Calculated properties

- GeC (R-3m): PET-OMat-S (machine-learned potential) Voigt–Reuss–Hill shear modulus 134.2 GPa, E_VRH 296.0 GPa, c11 347.8 GPa, c12 69.66 GPa, c13 -21.45 GPa, c33 371.6 GPa
- NaCl-type BaS: HSE06@PBE calculated smallest direct gap 3.276 eV [lab value: smallest direct gap 3.94 eV (NaCl structure, 2 K, at X)]
- GeSiC2 (R3m): GW (G0W0@PBE) calculated smallest direct gap 3.556 eV
- Mo4SSe7 (Pm), -2% uniaxial strain along [100]: rVV10 calculated energy gap 0.80 eV